NiPtGe2 (space group P21/m), (11-1) surface, no spin by r2SCAN meta-GGA -> surface energy 1.2 J/m^2
Ag2PbHgSe2S2 (space group C2), (010) surface by r²SCAN+rVV10 -> surface energy 0.4 J/m^2
Rb2PtC2 (space group No. 164), (21-30) slab by r2SCAN meta-GGA -> surface energy 0.4 J/m^2
Zr3Ge (space group P42/n), (110) surface by r²SCAN+rVV10 -> surface energy 1.9 J/m^2
Ho5Tl2Ga (space group I4/mcm), (321) surface by r2SCAN meta-GGA -> surface energy 1.2 J/m^2
V20FeSi4C7 (space group Cmm2), (010) surface by r2SCAN meta-GGA -> surface energy 2.8 J/m^2
SmNi2Sn2 (space group No. 11), (0 1 3) slab, spin-unpolarized by r2SCAN meta-GGA (remark: perhaps lowered by a distortion) -> surface energy 1.2 J/m^2
Ti8MnCu3 (space group No. 123), (1 1 0) slab by r2SCAN meta-GGA -> surface energy 1.9 J/m^2
Mn2Pd3 (space group No. 139), (1 0 5) slab by r2SCAN meta-GGA -> surface energy 1.6 J/m^2
BaCuSb (space group No. 194), (10-12) slab by r2SCAN meta-GGA -> surface energy 0.6 J/m^2
Ag2ZnSiO4 (space group No. 82), (2 1 3) slab by r2SCAN meta-GGA -> surface energy 0.8 J/m^2
ZrSbH (space group No. 129), (0 0 1) slab by r2SCAN meta-GGA -> surface energy 0.6 J/m^2
Ag8Cd3Ge4WTe12Se4 (space group No. 8), (2 0 -1) slab by r²SCAN+rVV10 (remark: perhaps lowered by a distortion) -> surface energy 0.3 J/m^2
RaAg2GeS4 (space group No. 121), (0 0 1) slab by r2SCAN meta-GGA -> surface energy 0.3 J/m^2
BaZnGaF7 (space group No. 14), (1 1 1) slab by r2SCAN meta-GGA -> surface energy 0.5 J/m^2
NaPrMo2O8 (space group I-4), (112) surface by r2SCAN meta-GGA -> surface energy 0.6 J/m^2
AgHg2GaTe4 (space group No. 121), (0 0 1) slab, differently terminated by r²SCAN+rVV10 -> surface energy 0.7 J/m^2
W2B (space group No. 140), (2 1 1) slab by r2SCAN meta-GGA -> surface energy 3.3 J/m^2
Ba3Ag4Sn4 (space group No. 71), (1 0 7) slab by r2SCAN meta-GGA -> surface energy 0.6 J/m^2
Bi4InS7 (space group No. 8), (0 0 1) slab by r²SCAN+rVV10 -> surface energy 0.3 J/m^2
Hf6CoAl2 (space group No. 189), (10-10) slab, spin-unpolarized by r2SCAN meta-GGA -> surface energy 2.0 J/m^2
Ba24CoSn7O40 (space group No. 82), (1 0 1) slab by r2SCAN meta-GGA -> surface energy 0.8 J/m^2
KBi4Cu3W8O32 (space group P-1), (1-10) surface by r2SCAN meta-GGA -> surface energy 0.4 J/m^2
LaSc7In8Se16 (space group C2/m), (12-1) surface by r2SCAN meta-GGA -> surface energy 0.3 J/m^2